Mg₃O₄Zn(11-20) slab in P3m1, 6.4 Å thick film | PBE0@PBE | calculated band gap: 4.93 eV